DFT results

r2SCAN+rVV10 predicts that Hg2GeO4 [C2/c] has a net magnetic moment μ of 0.00 μB/atom.
DFT (r2SCAN) gives GeSi10N12 [I-43m] a net magnetic moment μ of 0.00 μB/atom.
DFT (r2SCAN) predicts that Ni5Be [P2/m] (remark: the magnetic order is undecided) has a net magnetic moment μ of 0.46 μB/atom.
DFT (r2SCAN) gives Li2PdSb [Fm-3m] a net magnetic moment μ of 0.00 μB/atom.